Compound; System; Method; Remark; Infrared intensity I⊥ (per cell, field perpendicular to the surface plane) [km/mol]
α-cristobalite SiO2(101) with 4.9 single silanols per nm²; band of the symmetric C-H stretch of CH3 bonded to C (one mode per cell) at the reacting site after the step O-MoCl4* + AlEt3 → O-MoEtCl3* + AlEt2Cl (earlier: MoCl5 binds at O-H and loses Cl as HCl), 1.6 nm² cell; rev-vdW-DF2; "not checked against measurements; the product may have lower forms"; 0.1